Simulation summary

According to HSE06, C(La) in hexagonal La2O3 in P-3m1 (total magnetic moment 1 μB for q = -2 and 2 μB for q = -3, metastable configuration at q = -3) (remark: it has rearranged away from the named sites; one charge is never the lowest (negative U); the same atoms are lower as another defect) has a ΔQ (-2/-3) of 3.35 amu^½ Å and a maximum displacement of any atom between the q = -2 and q = -3 geometries of 0.27 angstrom.
According to r2SCAN with semicore states, an O atom (bonded to 2 In and 1 Ga at 1.79 to 2.17 Å) in a-In-Ga-O (cation ratio In:Ga = 1:1) (undefected host, quenched structure no. 7) (remark: such values missed their lab check; a learned potential made the glass) has a C_Q(¹⁷O) of 5.42 MHz.
According to r2SCAN-D4/SMD//B3LYP-D4 with no outer waters, the aqueous conversion of [GaI2(H2O)4]⁺ (octahedral, singlet) to [GaI2(H2O)2]⁺ (tetrahedral, singlet) (liquid water as the balancing species) (remark: not checked against measurements) has a standard-state Gibbs free energy change (25 °C) of 11.1 kJ/mol.
According to HSE06, one added water molecule (whole or as two hydroxyls) in amorphous In-Ga-Zn oxide (In:Ga:Zn = 1:2:1) (at a site beside a void where it rests at charge 0 as two hydroxyls, with O bonded to Ga at 1.96 Å, Ga at 1.98 Å, and O bonded to In at 2.22 Å, In at 2.27 Å, In at 2.28 Å, Fermi level at the conduction band minimum, against water vapour) (remark: a learned potential made the glass; not checked against measurements, and a related check on crystals missed; without dispersion; one site in one model) has an E_f (q = 0) of -1.46 eV.
According to r²SCAN, the V(Ga)-B(Ga) complex in wurtzite GaN in P6_3mc (charge -2, C1 symmetry, local vibrational mode: the 3rd highest of 5 found about its light atoms, in a phonon gap) (remark: the defect has a further local mode, which wasn't calculated) has a fraction of the mode's kinetic energy localized on the defect's B atom of 0.21, a fraction of the mode's kinetic energy on one N atom 1.65 Å from the defect B atom of 0.18, a fraction of the mode's kinetic energy on one N atom 1.67 Å from the defect B atom of 0.18, a fraction of the mode's kinetic energy on one N atom 1.66 Å from the defect B atom of 0.12, a fraction of the mode's kinetic energy on one N atom 1.59 Å from the defect B atom of 0.11 and a vibration angle of the defect's B atom with respect to the c-axis of 54 degrees.
According to r²SCAN, an In atom (bonded to 6 O; 3.89 Å from the defect) at an O vacancy holding two H (charge 0; as two H on metals; the missing O was bonded to 2 In and 2 Zn; nearest metals Zn at 2.1 Å, In at 2.3 Å, In at 2.5 Å, In at 3.0 Å and Zn at 3.3 Å) in a-In-Zn-O (cation ratio In:Zn = 2:1) (remark: not checked against measurements; a learned potential made the glass; includes a lasting rearrangement of the glass; with the core hole its sign may differ) has an In 1s binding energy shift in the initial-state approximation, relative to the In mean in the pristine film of 0.17 eV and a defect-induced initial-state shift in the In 1s binding energy of the same atom of 0.07 eV.
At the r2SCAN on HSE06 geometries level, Sn(Al) in wurtzite AlN in P6_3mc (charge 0, spin 1/2, about Cs symmetry, nucleus: Al with 4 N at 1.88 to 1.89 Å, 3.06 Å from the atom with the most spin, mean of 2 alike) (remark: this charge is never the stable one; the isotropic part lacks core polarization) shows an isotropic ²⁷Al HFCC of -8.18 MHz and a ²⁷Al dipolar hyperfine coupling b (A_∥ = a_iso + 2b) of 0.19 MHz.
At the r²SCAN level, Na(Ti) in Ti2CN in I4_1/amd (chemically ordered alloy) shows a q_Bader(Na) of 0.80 e, a μ(Na) of 0 μB, a trace of the relaxation volume tensor of 3.2 Å³, a nearest Na–N separation of 2.21 angstrom and a nearest Na–C separation of 2.24 angstrom.